Within CCSD(T)//ωB97X-D3(BJ), the reaction SeH(NiPr2)(g) → SeH(g) + NiPr2(g) (remark: not checked against measurements) is found to have a 0 K bond dissociation energy of 1.95 eV.

Within PBE0-D3(BJ)//ωB97X-D3(BJ), the gas-phase dissociation CoCp(SMe2) → Co(SMe2) + Cp (remark: not checked against measurements; a ground state's spin is unsure) is found to have a 0 K bond dissociation energy of 3.67 eV.

the gas-phase dissociation Nb(tBu)F4 → Nb(tBu)F3 + F was studied in ωB97M-V//ωB97X-D3(BJ) (remark: not checked against measurements), where its 0 K bond dissociation energy equals 5.29 eV.

Within PBE0-D3(BJ)//ωB97X-D3(BJ), the gas-phase dissociation W(CO)4(thf) → W(CO)4 + THF (thf: tetrahydrofuran) (remark: not checked against measurements) is found to have a 0 K bond dissociation energy of 1.53 eV.

Within ωB97M-V//ωB97X-D3(BJ), the gas-phase dissociation Ge(hmds)2 → Ge(hmds) + hmds (hmds: bis(trimethylsilyl)amido) (remark: not checked against measurements) is found to have a 0 K bond dissociation energy of 3.60 eV.

Within ωB97M-V//ωB97X-D3(BJ), the gas-phase dissociation La(OH)(OiPr)2 → La(OH)(OiPr) + OiPr (remark: not checked against measurements) is found to have a 0 K bond dissociation energy of 4.78 eV.

the gas-phase dissociation P(NH2)(OtBu)2 → P(NH2)(OtBu) + OtBu was studied in PBE0-D3(BJ)//ωB97X-D3(BJ) (remark: not checked against measurements), where its 0 K bond dissociation energy equals 3.66 eV.

Within B2GP-PLYP-D3(BJ)//ωB97X-D3(BJ), the gas-phase dissociation GaCl2(hfac) → GaCl(hfac) + Cl (hfac: hexafluoroacetylacetonato) (remark: not checked against measurements) is found to have a 0 K bond dissociation energy of 4.39 eV.

Within B2GP-PLYP-D3(BJ)//ωB97X-D3(BJ), the gas-phase dissociation InCp3 → InCp2 + Cp (remark: not checked against measurements) is found to have a 0 K bond dissociation energy of 2.22 eV.

the gas-phase dissociation SbCl2(NEt2) → SbCl(NEt2) + Cl was studied in CCSD(T)//ωB97X-D3(BJ) (remark: not checked against measurements), where its 0 K bond dissociation energy equals 3.50 eV.

Within B2GP-PLYP-D3(BJ)//ωB97X-D3(BJ), the gas-phase dissociation Co(acac)(C4H6) → Co(acac) + 1,3-C4H6 (acac: acetylacetonato, ligand: butadiene) (remark: not checked against measurements; spin-contaminated; an electronic state is unsure) is found to have a 0 K bond dissociation energy of 2.05 eV.

Within ωB97M-V//ωB97X-D3(BJ), the gas-phase dissociation ScH(tBu)2 → Sc(tBu)2 + H (remark: not checked against measurements) is found to have a 0 K bond dissociation energy of 3.32 eV.